| Crystal | Space group | Functional | Largest site-resolved magnetic moment [Bohr magnetons] | Volume magnetization μ0M [T] | Energetic preference for ferromagnetism over the lowest-lying alternative ordering [meV per magnetic atom] |
|---|---|---|---|---|---|
| RbU2O6 | P4mm | DFT (r2SCAN) | 0.92 | 0.00 | -12 |